Computed values

* V_O near the a-HfO₂/a-InGa₃Zn₂O₈ interface, 5.5 Å into the amorphous HfO2 from interface 2, total charge 0, reaction: the O vacancy + H2 → 2 H on its cations: RPBE (remark: one path at one site in one model; the H2 is bound to the site; may include a change elsewhere in the stack; not checked against measurements) E_FS relative to neutral site + H₂(g) -0.52 eV
* V_O near the a-HfO₂/a-InGaZn₄O₇ interface, 1.8 Å into the amorphous InGaZn4O7 from interface 1, total charge 0, reaction: the O vacancy + H2 → 2 H on its cations: hybrid DFT (HSE06) (remark: one path at one site in one model; an end point may not be fully relaxed; not checked against measurements) E_FS relative to neutral site + H₂(g) 0.24 eV